| Compound | Symmetry | System | Theory | E_vac − E_F [eV] | observed |
|---|---|---|---|---|---|
| Zr6GaBi2 | P-62m, No. 189 | (10-10)-oriented surface, t_film = 13.3 Å | optPBE-vdW | 3.83 | - |
| InAu2SbBi2 | R3m, No. 160 | (11-20)-oriented surface, t_film = 9.4 Å | mBEEF | 4.46 | - |
| RhAu4 | - | (101) film, about 10 Å thick ({531} on the underlying cubic axes) | hybrid DFT (HSE06) | 5.27 | - |
| RhSn2 | - | slab cut parallel to the (101) plane, around 11 angstroms thick, outermost tin swapped out for gallium | MS-PBEl | 4.45 | - |
| Se | Pm-3m, No. 221 | (111)-oriented surface, t_film = 12.9 Å | WC | 5.08 | Se (gray, P3121): work function = 5.9 eV (listed as electronic, not thermal, work function) |
| NbWS4 | Cm, No. 8 | 2D sheet, 2 ML | rev-vdW-DF2 | 6.15 | - |
| MgTiAu4 | Cmmm, No. 65 | (010)-oriented surface, t_film = 4.3 Å | MS-PBEl | 4.64 | - |
| CaPt2AlSi | P4/nmm, No. 129 | (100)-oriented surface, t_film = 12.4 Å | HSE12 | 3.94 | - |
| Pt2Ni3Sn4 | P3m1, No. 156 | (11-20)-oriented surface, t_film = 4.2 Å | DFT (r2SCAN) | 4.57 | - |
| Pd3Cu | P63/mmc | (0001) surface, 6.7 Å film | BEEF-vdW | 5.36 | - |
| La3Pd2Sn4 | C2/m, No. 12 | (010)-oriented surface, t_film = 4.7 Å | r2SCAN+SOC | 3.09 | - |
| NbS2 | P-6m2 | sheet, 2 layers | HSEsol | 6.40 | - |